Calculations on hexagonal-diamond Ge ((0001) in-plane biaxial strain of +1.2%) with DFT (LDA) yield a strain energy of 3.429 meV atom⁻¹ and an average in-plane stress (tensile positive) of 2.088 GPa.
Calculations on Ni3Pd [Fm-3m] (at 2.5 GPa) with SevenNet-0 (machine-learned potential) yield a volume per atom of 12 Å3/atom.
With DFT-PBE, we obtain for ordered In₀.₅Ga₀.₅As₀.₅Sb₀.₅ [R3m] ((0001) plane strained biaxially by -4.5%, remaining dimensions unchanged) a nearest-neighbor distance averaged over all atoms of 2.575 Å, a minimum first-shell coordination distance d_min of As of 2.524 Å and a longest As bond length in the first coordination shell of 2.618 Å.
With DFT-PBEsol, we obtain for CoMnTe₂ [Pmma] ((001) in-plane biaxial strain of -2%) an a-axis lattice constant of 5.179 Å, a lattice parameter b of 3.808 Å, a length of lattice vector c of 7.000 Å, a density of 8.879 g/cc, a nearest-neighbor distance averaged over all atoms of 2.576 Å and a minimum first-shell coordination distance d_min of Te of 2.569 Å.
With DFT-PBE, we obtain for CFe₃Hg [Pm-3m] a net magnetization of 1.3 Bohr magnetons per atom.
With DFT (LDA), we obtain for Mg3Zn5O8 [Pm] (+2% uniaxial strain along [001], other dimensions held) a calculated direct gap E_g,dir of 1.503 eV.
Calculations on CaMg₄Y [P-6m2] with PET-OMat-S (machine-learned potential) yield a minimum optical phonon frequency ω_min at the Γ point (imaginary modes negative) of 72.92 cm^-1.
With HSEsol, we obtain for Fe₂O₅Sr₃ [Immm] ((001) in-plane biaxial strain of -1%) (remark: doubtful) a net magnetization of 0.8 Bohr magnetons per atom.
With MACE-MPA-0 (machine-learned potential), we obtain for Na6CO [P-6m2] a volume per atom of 19 Å3/atom.
Calculations on N₃NbTa₂ [P-6] ((10-10) in-plane biaxial strain of -2%) with DFT-PBE yield a strain energy of 18.02 meV atom⁻¹ and an average in-plane stress (tensile positive) of -12.87 GPa.
Calculations on O₆Pb₂ScTa [Pmm2] with DFT-PBEsol (remark: doubtful) yield a directionally averaged hole effective mass (harmonic mean) of 0.690 mₑ.
Calculations on BiS2 [P63/mmc] with PBE+D3(BJ) yield a ΔE_f of -0.1 eV atom⁻¹.
Calculations on Pd₃Rh [Pm-3m] with DFT-PBE (remark: doubtful) yield an average Fermi velocity of 2.456 10⁵ m/s.
Calculations on CaFeH₆Mg [F-43m] with DFT-HSE06 yield a calculated band-gap energy of 4.1 eV.
Calculations on Mo₂N₃W [P-3m1] ((0001) in-plane biaxial strain of +0.8%) with DFT-PBEsol yield an electronic DOS in a window of about ±0.4 eV centered on the Fermi energy of 0.463 states/eV per atom, a strain energy of 2.529 meV atom⁻¹ and an average in-plane stress (tensile positive) of 5.671 GPa.
With DFT-PBEsol, we obtain for NiRu₃ [Cmc2₁] (ε_[001] = -3%, uniaxial) an electronic DOS in a window of about ±0.2 eV centered on the Fermi energy of 1.060 states/eV per atom.